DFT results

We ran r²SCAN on the Mo-Mo pair (Mo on Cu's site) in Cu (Fm-3m, cubic) (108 atoms in the defect-free supercell) and found that its Mo–Mo interatomic distance (most energetically favourable geometry identified) is 2.37 Å.